Simulation summary

bare wurtzite ZnO(10-10), ordered monolayer of the amine C12H27N (R-NH2 → RNH2*, R = dodecyl), 2.98 molecules per nm², 1 per cell; rev-vdW-DF2 (remark: this kind of calculation missed its lab check; such tilts were far too large); chain tilt θ_t away from the perpendicular to the surface 59 °
pristine (10-10) facet of Ru, ordered monolayer of the phosphonic acid C12H27O3P (R-PO(OH)2 → RPO3H* + ½ H2, R = dodecyl), packing density 4.36 molecules/nm², 1 per supercell; rev-vdW-DF2 (remark: this kind of calculation missed its lab check; such tilts were far too large); chain tilt θ_t away from the perpendicular to the surface 39 °
pristine (111) facet of Pt, ordered monolayer of the sulfonic acid C12H26O3S (R-SO3H → RSO3* + ½ H2, R = dodecyl), packing density 3.75 molecules/nm², 1 per supercell; rev-vdW-DF2 (remark: this kind of calculation missed its lab check; such tilts were far too large); chain tilt θ_t away from the perpendicular to the surface 47 °
bare Ag(111), ordered monolayer of the alcohol C8H18O (R-OH → RO* + ½ H2, R = octyl), 4.63 molecules per nm², 1 per cell; rev-vdW-DF2 (remark: this kind of calculation missed its lab check; such tilts were far too large); chain tilt θ_t away from the perpendicular to the surface 38 °